formula; functional; remark; result
Ti2AlC on GaN(10-10); r2SCAN with HSE06 band edges; this method failed its lab check; "φ_Bn 0.78 eV; φ_Bp 2.37 eV"
B0.9Hf0.1O1.55 on a GaN substrate; r2SCAN with hybrid band edges; "a learned potential made the glass; this method failed a lab check: barrier for electrons"; electron injection barrier 4.372 eV
Pt3Sn(111) coating on Li2O(111) (antifluorite structure); r2SCAN+rVV10 with HSE06 band edges; -; φ_Bn 5.12 eV
Be(0001) coating on LaAlO3(10−14) (rhombohedral perovskite structure); r2SCAN+rVV10 with HSE06 band edges; -; φ_Bn 1.53 eV
YSe on 4H-SiC(0001); r2SCAN with HSE06 band edges; this method failed its lab check; "φ_Bn 0.94 eV; φ_Bp 2.20 eV"
Pd2Si on CdSe(0001); r2SCAN with HSE06 band edges; "this method failed a lab check: a barrier's change between two contacts on one III–V crystal; this method failed a lab check: a barrier's change between two nitrides or other such compounds on Si or Ge"; "φ_Bn 0.13 eV; φ_Bp 1.29 eV"
β-Ga2O3(001) with a Nb3Os overlayer; r2SCAN with HSE06 band edges; this method failed its lab check; "φ_Bn 0.05 eV; φ_Bp 4.13 eV"
GaSb(110) with a VPt2 overlayer; r2SCAN with HSE06 band edges; this method failed its lab check; "φ_Bn 0.51 eV; φ_Bp 0.02 eV"
P63/mmc Cr2AlC(0001) on P3121 AlPO4(0001); r2SCAN+rVV10 with HSE06 band edges; this method failed a lab check: a barrier's change between two metals on one substrate; "φ_Bn 2.32 eV; φ_Bp 5.52 eV"
Fm-3m La(111)/P63mc ZnO(0001)A stack; r2SCAN+rVV10 with HSE06 band edges; this method failed a lab check: a barrier's change between two metals on one substrate; "φ_Bn 0.28 eV; φ_Bp 2.24 eV"
GaP(001) with an Yb overlayer; r2SCAN with HSE06 band edges; "this method failed a lab check: a barrier's change between two contacts on one III–V crystal; this method failed a lab check: a barrier's change between two nitrides or other such compounds on Si or Ge"; "φ_Bn 0.65 eV; φ_Bp 1.59 eV"
GaAs(110) with an InP3 overlayer; r2SCAN with HSE06 band edges; this method failed its lab check; "φ_Bn 0.59 eV; φ_Bp 0.64 eV"